Simulation summary

Q: What does GGA-PBEsol give for Ru2ZrHfAs2 in P-4m2, No. 115?
A: The bulk modulus K is 164 GPa.

Task: estimate the vdW-DF2 result for PbHfS3Te in P3m1, No. 156.
Answer: enthalpy of formation -0.9 eV per atom

Q: What does HSE give for CsRbV2N4 in F-43m (+1% uniaxial strain along [110])?
A: The atomic volume is 18 A^3/atom.

Task: estimate the r²SCAN result for Ti5TaC6 in P-3m1, No. 164.
Answer: enthalpy of formation -1.0 eV per atom

Task: estimate the vdW-DF-cx result for AgScBaSe3 in Cmcm, No. 63 (remark: doubtful: it includes the strain energy of another functional's geometry).
Answer: enthalpy of formation -1.5 eV per atom

Q: What does SevenNet-l3i5 (machine-learned potential) give for AuPt2Mo in P4/mmm, No. 123?
A: The enthalpy of formation is -0.2 eV per atom.

Experiment gives unstrained LaScO3 (Pnma) a static permittivity of 30 (298 K).
Task: estimate the r²SCAN result for orthorhombic lanthanum scandate (+2.4% strain applied along the [010] axis).
Answer: static dielectric constant ε_0 32

Task: estimate the GGA-PBEsol result for Heusler SnFeCo2 in Fm-3m, No. 225.
Answer: lowest optical-branch frequency at the BZ center (negative for an imaginary mode) 177.8 1/cm